Computed values

Formula & Space group & Case & Method & Remark & Result \\
\hline
decomposition of surface-bound CH$_{3}$N(C)CH$_{3}$ to surface-bound CH$_{3}$N(C)CH$_{2}$ and hydrogen adatom on Cu(111) & - & - & r2SCAN+rVV10//rev-vdW-DF2 & the same calculation in rev-vdW-DF2 missed its lab check & activation barrier relative to the adsorbed reactant 1.64 eV \\
surface-bound COH on IrSi (011) in the b < a < c axis setting, Si-terminated & - & - & rev-vdW-DF2 & - & total net Bader charge summed over the adsorbate atoms -0.09 e; change in work function due to adsorption of one adsorbate per 1.57 nm² -0.38 eV; highest harmonic vibrational frequency of the adsorbate 3522 cm^-1 \\
interstitial C at the Σ3 (112)[1-10] symmetric tilt grain boundary in CsCl-type RuAl & - & 1.15 solutes per nm² of boundary & LAK + Landauer transport & the same calculation in r2SCAN missed its lab check on pure metals' clean boundaries & Δγ$_{GB}$ (specific resistance change from the clean GB) 0.061 fΩ m²; ASR (area-specific resistance) 0.759 fΩ m²; mean electron reflection probability 50.8 %; areal Landauer conductance 0.6699 ×10¹⁵ S/m² \\
gaseous BMe(OH) & - & name: hydroxo(methyl)boron & ωB97M-V//ωB97X-D3(BJ) & - & change in cation energy upon geometry optimization from the neutral structure -1.52 eV \\
the aqueous reaction HF + SiF2(OH)(CH2SiH3) → SiH3(CH3) + SiF3(OH) & - & undissociated molecules at 1 mol/L in pure water, no explicit solvent & ωB97M-V/SMD//B3LYP-D4 & checked against only a few measurements; the continuum hydrates HF too weakly & free energy of reaction ΔG$_{r}$ (T = 25 °C) -108.7 kJ/mol; electronic reaction energy -102.4 kJ/mol \\
H/Ge(001)-(2×1) & - & reaction H* + H* → H2(g) (recombinative desorption) at neighbouring atoms of two dimers in one row (Ge-H and Ge-H), A = 2.56 nm² per surface cell & transition-state theory on RPBE//r2SCAN+rVV10 & r2SCAN+rVV10 missed its lab check on barriers & base-10 logarithm of the barrier-crossing rate constant in s⁻¹ at 300 °C 1.3; base-10 logarithm of the barrier-crossing rate constant in s⁻¹ at 400 °C 3.1; base-10 logarithm of the barrier-crossing rate constant in s⁻¹ at 500 °C 4.4 \\
amorphous In-Zn-O with In:Zn = 1:3 & - & Zn atom (bonded to 4 O; 2.69 Å from the defect) (the lower in coupling of 2 such) at an O vacancy holding one H (charge +1; as H on metal; the missing O was bonded to 2 In and 1 Zn; nearest metals Zn at 1.8 Å, In at 2.1 Å, Zn at 2.7 Å, In at 2.7 Å and Zn at 2.9 Å) & LAK on r2SCAN geometries & such values missed their lab check; a learned potential made the glass; includes a lasting rearrangement of the glass & nuclear quadrupole coupling constant C_Q of ⁶⁷Zn -24.2 MHz \\
diamond cubic Si & Fd-3m & interstitial Pt, neutral, 1e20 defects/cm³ & r2SCAN + T-matrix and Boltzmann transport & this method missed its lab check; rough, as an atom is too loosely held to be harmonic & k$_{L}$ (T = 200 K) 63.0 W m⁻¹ K⁻¹; k$_{L}$ (T = 400 K) 43.4 W m⁻¹ K⁻¹; k$_{L}$ (T = 600 K) 33.4 W m⁻¹ K⁻¹ \\
amorphous Ga-Zn oxide (Ga:Zn = 2:1) & - & O atom (bonded to 2 Ga and 1 Zn; 2.58 Å from the defect) at an O vacancy holding one H (charge -1; as H on metal; the missing O was bonded to 3 Ga; nearest metals Ga at 1.4 Å, Ga at 1.6 Å, Ga at 2.2 Å, Ga at 3.4 Å and Zn at 3.4 Å) & DFT-r2SCAN & not checked against measurements; a learned potential made the glass; metals trap two of the electrons, and in HSE06 such forms are almost never as stable as charge +1; without the cell's charged background, about 0.2 eV higher per unit of positive charge; with the core hole its sign may differ & O 1s XPS binding energy shift (initial-state approximation) referenced to the mean of all O sites in the defect-free film -0.22 eV; initial-state chemical shift of the O 1s XPS binding energy from the same atom's defect-free value -0.92 eV \\
bare (0001)-oriented ruthenium surface & - & N atom (in N2; bonded to N, and to Ru of the surface) of reacted N2O (split into N2 (on Ru) and O (on Ru)), adsorbate coverage of 0.99 per nm² & PBEsol ΔSCF on r2SCAN+rVV10 geometries & not checked against measurements; other products may be lower & N 1s core-level shift (CLS) in binding energy from N bonded to N in the free N$_{2}$O molecule, after addition of the adsorbate-free work function -2.98 eV \\
Cu9Al4 & P-43m & - & rev-vdW-DF2 & - & mean atomic volume 12.6 Å^3/atom \\
tetragonal (P42/nmc) HfO2 with Ce on 3.12% of the cation sites & - & stress-free, one quasi-random Hf31CeO64 cell & HSE06 on r2SCAN+rVV10 geometries & not checked against measurements & highest occupied level relative to that of the polar Pca2_1 phase, aligned at the anions -0.19 eV; CBM relative to the polar Pca21 phase's CBM, anion-aligned 0.07 eV \\
hydroxylated m-HfO$_{2}$(-111) slab with 2.3 singly coordinated and 2.3 bridge-bonded OH groups per nm² of surface & - & surface O atom (bonded to 2 H and Hf; accepting an H bond from O, donating an H bond to Se; 0.2 Å above the adsorbate-free surface's top heavy atom) beside reacted H2Se (split into HSe (on Hf) and H (on O)), adsorbate coverage of 0.76 per nm² & PBEsol ΔSCF on r2SCAN+rVV10 geometries & its lab check passed, but had no case like this; other products may be lower & oxygen 1s ionisation energy referred to the adsorbate-free surface's vacuum level after calibration against a single measured line 538.55 eV; O 1s relative binding energy (substrate line set to zero) 3.20 eV \\
4H-silicon carbide & P6$_{3}$mc & substitutional iridium impurity at the silicon site, at the h site of Si, total magnetic moment 2 μ_B for q = -1 and 3 μ_B for q = -2 & DFT-HSE06 & - & total mass-weighted distortion ΔQ (-1/-2) 0.66 amu^½ Å; maximum displacement of any atom between the q = -1 and q = -2 geometries 0.06 Å \\
loss of one Br atom from adsorbed SiHBr to the surface, forming SiH* and Br*, on Si-terminated WSi$_{2}$(112) in the tetragonal phase & - & - & harmonic transition-state theory on r2SCAN+rVV10//rev-vdW-DF2 & the same calculation in rev-vdW-DF2 missed its lab check on barriers & log₁₀(k_−1/s⁻¹), reverse step, per site with θ = 1 for each reacting adsorbate, T = 300 °C 7.3 \\
wurtzite AlN with Zn on 12.5% of the cation sites and Mo on 4.17% of the cation sites & - & stress-free, one quasi-random Al40Zn6Mo2N48 cell, uniform polarization reversal through the layered hexagonal structure & DFT (LDA) & not checked against measurements; a structure has almost no gap, so the k-mesh may be too coarse & activation barrier for ferroelectric switching 155.3 meV per formula unit; E$_{reversed}$ − E$_{initial}$ (dopants fixed in place) 4.6 meV per formula unit \\
a-SiO$_{2}$ (4.1 OH/nm²) & - & band of the antisymmetric deformation of CH3 bonded to Si (4 modes per cell) at the reacting site after the step O-H* + SiMe3(NMe2) → O-SiMe2(NMe2)* + CH4, in-plane cell area of 1.5 nm² & r2SCAN+rVV10 & not checked against measurements; one small patch, and a learned potential made the glass; noisy force constants; the product may have lower forms & I$_{IR}$ per cell (E ⊥ surface) 9.9 km/mol \\
vanadium on W's site beside an adatom of H in free-standing monolayer 2H-WSe2 & - & - & DFT-HSE06 & the same atoms are lower as another defect; such sites, shapes and spins missed their lab check & nearest-neighbor distance of the V atom (to Se) in the -1 charge state 2.45 Å; net Bader charge of V in the -1 charge state 1.29 e; nearest-neighbor distance of the H atom (to Se) in the -1 charge state 1.50 Å; H height above the top atomic layer in charge state -1 1.10 Å; net Bader charge of H in the -1 charge state -0.09 e \\
InGaZnO$_{4}$ (R3m) containing 3.1×10²¹ cm⁻³ of Zr_Zn defects (25% of Zn sites) & - & host crystal with unmixed Ga and Zn layers at its undoped r2SCAN lattice constants, regularly spaced neutral dopants, without spin-orbit effects & TASK on r2SCAN geometries & not checked against measurements & electron Fermi energy (E$_{F}$ − E$_{c}$) with the donors replaced by host atoms and their electrons compensated by jellium 2.687 eV \\
Pt(CH3C(O)CHC(CH2)O)(acac) adsorbed on Si-terminated PtSi(011) (axes b < a < c) & - & acac: acetylacetonate & RPBE//rev-vdW-DF2 & the same calculation in rev-vdW-DF2 missed its lab check & E$_{f}$ (vs. Pt(s), CH$_{4}$(g), H$_{2}$O(g), H$_{2}$(g)) 11.52 eV \\
wurtzite ZnO & P63mc & Ag on Zn's site, charge +1, spin 1, about Cs symmetry, nucleus: O with 3 Zn at 1.95 to 2.00 Å and 1 Ag at 2.09 Å, 2.09 Å from the atom with the most spin, mean of 2 alike & PBEsol on HSE06 geometries & - & isotropic ¹⁷O hyperfine constant A$_{iso}$ -6.37 MHz; anisotropic part b of the ¹⁷O hyperfine interaction (A∥ = a$_{iso}$ + 2b) -9.07 MHz; electric quadrupole interaction constant eQV_zz/h of O-17 -1.37 MHz; spin density integrated over the atom's Voronoi cell 0.169 electrons \\
p(2×1)-O/Mo(110) (0.5 ML, threefold hollow) & - & O atom (bonded to N, and to Mo of the surface) of intact adsorbed N2O, adsorbate coverage of 0.89 per nm² & RPBE ΔSCF on r2SCAN+rVV10 geometries & not checked against measurements; at best metastable, as a reacted form is lower & chemical shift of the oxygen 1s binding energy relative to oxygen bonded to nitrogen in N$_{2}$O vapour, corrected by adding the work function of the adsorbate-free surface -5.84 eV \\
Cu$_{2}$O(100) with 5.6 bridging OH per 100 Å² (model for the native oxide on copper) & - & reaction O-H* + MoCp2H2 → O-MoH(C5H5)2* + H2 (MoCp2H2 = bis(cyclopentadienyl)dihydridomolybdenum), surface cell area 1.43 nm², p = 10 Pa & transition-state theory on rev-vdW-DF2//r2SCAN+rVV10 & this method missed its lab check on sticking probabilities; a higher saddle may lie on the way; an unconfirmed saddle; with estimated vibrations & log10(r$_{net}$ / s⁻¹) per site at 150 °C, competing reactions neglected -16.8; log10(r$_{net}$ / s⁻¹) per site at 250 °C, competing reactions neglected -13.8; log10(r$_{net}$ / s⁻¹) per site at 350 °C, competing reactions neglected -11.7; log10(r$_{net}$ / s⁻¹) per site at 450 °C, competing reactions neglected -10.2 \\
amorphous Si$_{2}$N$_{2}$O (1.7 NH$_{2}$/nm², 3.4 OH/nm², 3.4 NH/nm²) & - & MoF6 adsorbed, surface cell area 1.18 nm², p = 10 Pa & transition-state theory on optB88-vdW//r2SCAN+rVV10 & not checked against measurements; includes a surface proton's move; one patch of a glass that a learned potential made; the slab has a lower form & log₁₀ of the equilibrium fractional surface coverage of the undissociated molecule at 250 °C, reactions excluded -4.0 \\